| Formula | Case | Method | Remark | σxx of the identically strained bulk (x ∥ 5.08 Å in-plane lattice vector, tensile > 0) [GPa] | σ22 for bulk material strained to match the film (axis 2 in-plane and perpendicular to the 5.08 Å cell edge, tension positive) [GPa] | Magnitude of the in-plane shear component of the bulk stress tensor at the same strain (x along the 5.08 Å cell vector) [GPa] | Surface stress along the 5.08 Å cell edge (tensile positive) [N/m] | Tension-positive surface stress at right angles to the cell's 5.08 Å side [N/m] | Absolute shear surface stress along the 5.08 Å lattice vector [N/m] |
|---|---|---|---|---|---|---|---|---|---|
| freestanding Hf0.5Zr0.5O2 membrane with (001) faces and 6 cation layers, derived from the antipolar orthorhombic Pbca polymorph | indexed on a 10.0 × 5.2 × 5.1 Å cell, Hf and Zr in alternate planes, at -3% biaxial strain, bare | r2SCAN+rVV10 | not checked against measurements | -17.63 | -14.24 | 0.00 | 3.69 | 3.49 | 0.01 |